First-principles data

We ran r2SCAN+rVV10 on BCl<sub>3</sub>/a-SiO<sub>2</sub> (2.1 OSiMe3 nm⁻², 2.1 OH nm⁻²) (adsorbed without dissociation, 0.69/nm²) (remark: distant slab atoms move, so it may depend on the cell's size; one small patch, and a learned potential made the glass; the surface is metastable, as it has a lower form; at best metastable, as a reacted form is lower in r2SCAN+rVV10) and found that its slab deformation energy is 0.44 eV, its molecular deformation energy on adsorption is 1.09 eV, its interaction term of the adsorption energy, with adsorbate and surface in their deformed geometries is -2.25 eV, its nonlocal correlation contribution to the adsorption energy (dispersion) is -0.42 eV, its change in zero-point energy upon adsorption is 0.03 eV and its highest adsorbate harmonic frequency is 804 1/cm. We ran r2SCAN+rVV10 on Hf(NMe2)4 adsorbed on TiN(111), with a full layer of O in the places of the next N (adsorbed without dissociation, 0.68/nm²) (remark: an idealized termination; a bond of the surface opens) and found that its slab deformation energy is 1.47 eV, its molecular deformation energy on adsorption is 0.65 eV, its interaction term of the adsorption energy, with adsorbate and surface in their deformed geometries is -4.07 eV and its nonlocal correlation contribution to the adsorption energy (dispersion) is -0.69 eV. When BMe3 adsorbed on amorphous Al2O3 with 7.2 OH per nm² (coverage 0.90 per nm², intact) is calculated with r2SCAN+rVV10 (remark: one small patch, and a learned potential made the glass; the surface is metastable, as it has a lower form), the slab deformation energy is 0.22 eV, the molecular deformation energy on adsorption is 0.89 eV, the interaction term of the adsorption energy, with adsorbate and surface in their deformed geometries is -2.10 eV and the nonlocal correlation contribution to the adsorption energy (dispersion) is -0.31 eV. We ran r2SCAN+rVV10 on SiH<sub>2</sub>I<sub>2</sub> adsorbed on the hydroxylated anatase TiO<sub>2</sub> (001) surface (4.7 terminal OH nm⁻²) (adsorbed without dissociation, 0.78/nm²) (remark: the real surface's reconstruction is left out; at best metastable, as a reacted form is lower in r2SCAN+rVV10) and found that its slab deformation energy is 0.01 eV, its molecular deformation energy on adsorption is 0.00 eV, its interaction term of the adsorption energy, with adsorbate and surface in their deformed geometries is -0.58 eV, its nonlocal correlation contribution to the adsorption energy (dispersion) is -0.34 eV, its change in zero-point energy upon adsorption is 0.01 eV and its highest adsorbate harmonic frequency is 2267 1/cm. When BF3 adsorbed on θ-TaN(0001), with a full layer of NH in the places of the next N (coverage 1.12 per nm², intact) is calculated with r2SCAN+rVV10 (remark: an idealized termination; a bond of the surface opens), the slab deformation energy is 1.46 eV, the molecular deformation energy on adsorption is 2.44 eV, the interaction term of the adsorption energy, with adsorbate and surface in their deformed geometries is -4.84 eV, the nonlocal correlation contribution to the adsorption energy (dispersion) is -0.28 eV, the change in zero-point energy upon adsorption is 0.02 eV and the highest adsorbate harmonic frequency is 1040 1/cm. We ran r2SCAN+rVV10 on HfCp(NMe2)3 adsorbed on chlorinated monoclinic HfO2(-111), with 2.3 terminal Cl and 6.9 bridging Cl per nm² (adsorbed without dissociation, 0.76/nm²) and found that its slab deformation energy is 0.01 eV, its molecular deformation energy on adsorption is 0.04 eV, its interaction term of the adsorption energy, with adsorbate and surface in their deformed geometries is -0.77 eV and its nonlocal correlation contribution to the adsorption energy (dispersion) is -0.60 eV. We ran r2SCAN+rVV10 on WOCl<sub>4</sub> on the Si(100)-(2×1):Cl surface, one Cl on every dimer atom (adsorbed without dissociation, 0.85/nm²) and found that its slab deformation energy is 0.02 eV, its molecular deformation energy on adsorption is 0.01 eV, its interaction term of the adsorption energy, with adsorbate and surface in their deformed geometries is -0.49 eV, its nonlocal correlation contribution to the adsorption energy (dispersion) is -0.34 eV, its change in zero-point energy upon adsorption is 0.01 eV and its highest adsorbate harmonic frequency is 1061 1/cm. When AlCl3* on rutile SnO2(110) fluorinated with 4.7 on-top and 4.7 bridging F per nm² (undissociated, 0.78 molecules/nm²) is calculated with r2SCAN+rVV10 (remark: the gap nearly closes, so it's sensitive to the cell and method; at best metastable, as a reacted form is lower in r2SCAN+rVV10), the slab deformation energy is 0.26 eV, the molecular deformation energy on adsorption is 0.38 eV, the interaction term of the adsorption energy, with adsorbate and surface in their deformed geometries is -1.95 eV, the nonlocal correlation contribution to the adsorption energy (dispersion) is -0.34 eV, the change in zero-point energy upon adsorption is 0.03 eV and the highest adsorbate harmonic frequency is 571 1/cm. We ran r2SCAN+rVV10 on NEtMe2 adsorbed on bare Cu(111) (adsorbed without dissociation, 1.14/nm²) and found that its slab deformation energy is 0.13 eV, its molecular deformation energy on adsorption is 0.09 eV, its interaction term of the adsorption energy, with adsorbate and surface in their deformed geometries is -1.25 eV and its nonlocal correlation contribution to the adsorption energy (dispersion) is -0.49 eV. We ran r2SCAN+rVV10 on OH adsorbed on bare NiAl(110) (coverage 1.08 per nm², intact) (remark: a lower site may have been missed) and found that its slab deformation energy is 0.11 eV, its molecular deformation energy on adsorption is 0.01 eV, its interaction term of the adsorption energy, with adsorbate and surface in their deformed geometries is -3.85 eV, its nonlocal correlation contribution to the adsorption energy (dispersion) is -0.11 eV, its change in zero-point energy upon adsorption is 0.12 eV and its highest adsorbate harmonic frequency is 3737 1/cm. When Si<sub>0.5</sub>Ge<sub>0.5</sub>(100)-(2×1) with H-capped dimers (one H per dimer atom) and adsorbed SiI<sub>4</sub> (adsorbed without dissociation, 0.82/nm²) is calculated with r2SCAN+rVV10 (remark: one random arrangement of the alloy), the slab deformation energy is 0.01 eV, the molecular deformation energy on adsorption is 0.00 eV, the interaction term of the adsorption energy, with adsorbate and surface in their deformed geometries is -0.49 eV, the nonlocal correlation contribution to the adsorption energy (dispersion) is -0.38 eV, the change in zero-point energy upon adsorption is 0.01 eV and the highest adsorbate harmonic frequency is 404 1/cm. We ran r2SCAN+rVV10 on acetic acid adsorbed on bare β-Mo2N(001) (coverage 0.69 per nm², intact) (remark: the surface is metastable, as it has a lower form) and found that its slab deformation energy is 0.32 eV, its molecular deformation energy on adsorption is 3.59 eV, its interaction term of the adsorption energy, with adsorbate and surface in their deformed geometries is -5.85 eV and its nonlocal correlation contribution to the adsorption energy (dispersion) is -0.43 eV.